Ziman's formula (on r²SCAN's electron-phonon coupling, with PBEsol's spin-orbit correction) run on GeSiTe3 [P-31m, trigonal] finished: rise of the phonon-limited resistivity with temperature at 300 K in r2SCAN, with any correction for spin-orbit coupling = 0.348 % per K
Ziman's formula (on r²SCAN's electron-phonon coupling, with PBEsol's spin-orbit correction) run on CaPtIn2 [Cmcm, orthorhombic] finished: rise of the phonon-limited resistivity with temperature at 300 K in r2SCAN, with any correction for spin-orbit coupling = 0.348 % per K
Ziman's formula (on r²SCAN's electron-phonon coupling, with PBEsol's spin-orbit correction) run on Ba2Ta5O9 [P4/mmm, tetragonal] finished: rise of the phonon-limited resistivity with temperature at 300 K in r2SCAN, with any correction for spin-orbit coupling = 0.438 % per K
Ziman's formula (on r²SCAN's electron-phonon coupling, with PBEsol's spin-orbit correction) run on Ta4SiC2 [Cmcm] finished: rise of the phonon-limited resistivity with temperature at 300 K in r2SCAN, with any correction for spin-orbit coupling = 0.388 % per K
Ziman's formula (on r²SCAN's electron-phonon coupling, with PBEsol's spin-orbit correction) run on IrO2 [P42/mnm, tetragonal] finished: rise of the phonon-limited resistivity with temperature at 300 K in r2SCAN, with any correction for spin-orbit coupling = 0.562 % per K
Ziman's formula (on r²SCAN's electron-phonon coupling, with PBEsol's spin-orbit correction) run on PbZr2O2 [I4/mmm, tetragonal] finished: rise of the phonon-limited resistivity with temperature at 300 K in r2SCAN, with any correction for spin-orbit coupling = 0.362 % per K
Ziman's formula (on r²SCAN's electron-phonon coupling, with PBEsol's spin-orbit correction) run on Y2HfN2 [Immm, orthorhombic] finished: rise of the phonon-limited resistivity with temperature at 300 K in r2SCAN, with any correction for spin-orbit coupling = 0.418 % per K
Ziman's formula (on r²SCAN's electron-phonon coupling, with PBEsol's spin-orbit correction) run on Sn3Te4 [R-3m, rhombohedral], spin-orbit: if heavy finished: rise of the phonon-limited resistivity with temperature at 300 K in r2SCAN, with any correction for spin-orbit coupling = 0.340 % per K
Ziman's formula (on r²SCAN's electron-phonon coupling, with PBEsol's spin-orbit correction) run on Pd8In2Po [P4/mmm, tetragonal] finished: rise of the phonon-limited resistivity with temperature at 300 K in r2SCAN, with any correction for spin-orbit coupling = 0.347 % per K
Ziman's formula (on r²SCAN's electron-phonon coupling, with PBEsol's spin-orbit correction) run on TiSb2 [I4/mcm, tetragonal] finished: rise of the phonon-limited resistivity with temperature at 300 K in r2SCAN, with any correction for spin-orbit coupling = 0.363 % per K
Ziman's formula (on r²SCAN's electron-phonon coupling, with PBEsol's spin-orbit correction) run on LiHfPd [P4/nmm, tetragonal] finished: rise of the phonon-limited resistivity with temperature at 300 K in r2SCAN, with any correction for spin-orbit coupling = 0.362 % per K
Ziman's formula (on r²SCAN's electron-phonon coupling, with PBEsol's spin-orbit correction) run on ScHf [Pmma, orthorhombic], spin-orbit: if heavy finished: rise of the phonon-limited resistivity with temperature at 300 K in r2SCAN, with any correction for spin-orbit coupling = 0.357 % per K
Ziman's formula (on r²SCAN's electron-phonon coupling, with PBEsol's spin-orbit correction) run on YHf3N4 [Cmmm, orthorhombic], spin-orbit: if heavy finished: rise of the phonon-limited resistivity with temperature at 300 K in r2SCAN, with any correction for spin-orbit coupling = 0.421 % per K
Ziman's formula (on r²SCAN's electron-phonon coupling, with PBEsol's spin-orbit correction) run on ZrSnTe [P4/nmm, tetragonal] finished: rise of the phonon-limited resistivity with temperature at 300 K in r2SCAN, with any correction for spin-orbit coupling = 0.357 % per K
Ziman's formula (on r²SCAN's electron-phonon coupling, with PBEsol's spin-orbit correction) run on PtAg2 [Immm, orthorhombic], spin-orbit: if heavy finished: rise of the phonon-limited resistivity with temperature at 300 K in r2SCAN, with any correction for spin-orbit coupling = 0.347 % per K
Ziman's formula (on r²SCAN's electron-phonon coupling, with PBEsol's spin-orbit correction) run on Sn2Te2Se [R-3m, rhombohedral] finished: rise of the phonon-limited resistivity with temperature at 300 K in r2SCAN, with any correction for spin-orbit coupling = 0.341 % per K
Ziman's formula (on r²SCAN's electron-phonon coupling, with PBEsol's spin-orbit correction) run on Sc3HfN4 [Pm-3m], spin-orbit: if heavy finished: rise of the phonon-limited resistivity with temperature at 300 K in r2SCAN, with any correction for spin-orbit coupling = 0.515 % per K
Ziman's formula (on r²SCAN's electron-phonon coupling, with PBEsol's spin-orbit correction) run on CaAu2 [Imma, orthorhombic] finished: rise of the phonon-limited resistivity with temperature at 300 K in r2SCAN, with any correction for spin-orbit coupling = 0.341 % per K
Ziman's formula (on r²SCAN's electron-phonon coupling, with PBEsol's spin-orbit correction) run on La3As2Te [P-3m1, trigonal] finished: rise of the phonon-limited resistivity with temperature at 300 K in r2SCAN, with any correction for spin-orbit coupling = 0.354 % per K
Ziman's formula (on r²SCAN's electron-phonon coupling, with PBEsol's spin-orbit correction) run on Sc2BiTe [R-3m, rhombohedral] finished: rise of the phonon-limited resistivity with temperature at 300 K in r2SCAN, with any correction for spin-orbit coupling = 0.357 % per K
Ziman's formula (on r²SCAN's electron-phonon coupling, with PBEsol's spin-orbit correction) run on Sc5Te8 [C2/m] finished: rise of the phonon-limited resistivity with temperature at 300 K in r2SCAN, with any correction for spin-orbit coupling = 0.360 % per K
Ziman's formula (on r²SCAN's electron-phonon coupling, with PBEsol's spin-orbit correction) run on YHf2N3 [P63/mmc, hexagonal], spin-orbit: if heavy finished: rise of the phonon-limited resistivity with temperature at 300 K in r2SCAN, with any correction for spin-orbit coupling = 0.446 % per K
Ziman's formula (on r²SCAN's electron-phonon coupling, with PBEsol's spin-orbit correction) run on Ti3SnC2 MAX phase [P63/mmc, hexagonal] finished: rise of the phonon-limited resistivity with temperature at 300 K in r2SCAN, with any correction for spin-orbit coupling = 0.447 % per K
Ziman's formula (on r²SCAN's electron-phonon coupling, with PBEsol's spin-orbit correction) run on Hf3Cu4Ge2 [P-62m, hexagonal] finished: rise of the phonon-limited resistivity with temperature at 300 K in r2SCAN, with any correction for spin-orbit coupling = 0.356 % per K